- CCdSeZr(11-20) surface (space group P3m1), 6.0 Å film: DFT-LDA electron affinity (EA) 2.4 eV
- CaH2O2 (space group P-3m1), sheet, 3 layers: vdW-DF-cx electron affinity (EA) 0.8 eV
- 1T-HfSe2 (space group P-3m1), sheet, 1 layer: rev-vdW-DF2 electron affinity (EA) 5.2 eV
- ilmenite-type LiNbO3 (space group R-3), (0001) surface, 4.7 Å film: r2SCAN meta-GGA electron affinity (EA) 2.4 eV; vs lab value: LiNbO3 (R3c): electron affinity = 1.5 eV
- wurtzite Si0.5Ge0.5(11-20) surface, 3.9 Å film, hydrogen-capped: GGA-PBEsol electron affinity (EA) 2.6 eV
- AlB2N3(010) surface (space group Cc), 12.1 Å film: GGA-PBEsol electron affinity (EA) 2.9 eV
- Cd4S3Se2Zn(100) surface (space group Imm2), 6.2 Å film: GGA-PBEsol electron affinity (EA) 4.1 eV
- La3LuO6 (space group Cm), (010) surface, 3.8 Å film: GGA-PBE electron affinity (EA) 1.4 eV
- Pt4SSe4Te3, sheet: HSE06 hybrid DFT (remark: doubtful) electron affinity (EA) 3.8 eV
- ordered Ge0.5Si0.5O2(001) surface (space group P2_1/c), 9.4 Å film: revPBE+D3(BJ) electron affinity (EA) 4.4 eV
- IIn, (010) film, about 12 Å thick, with Tl for the outermost In: GGA-PBEsol electron affinity (EA) 2.9 eV
- ordered InSe0.5S0.5 (space group P3m1), sheet, 2 layers: PBE+D4 electron affinity (EA) 4.5 eV
- N-phase NaNbO3(11-20) surface, 11.0 Å film: PBE0@PBE electron affinity (EA) 2.9 eV
- TiO2-II (space group Pbcn), (001) surface, 7.3 Å film: DFT-LDA electron affinity (EA) 4.8 eV; vs lab value: TiO2 (rutile, P42/mnm): electron affinity = 3.9 eV (approximate)
- ClHK2(11-20) surface (space group R-3m), 8.6 Å film: GGA-PBE electron affinity (EA) 1.1 eV
- Cd3SeTe2 (space group P3m1), (11-20) surface, 8.9 Å film: PW91 electron affinity (EA) 3.9 eV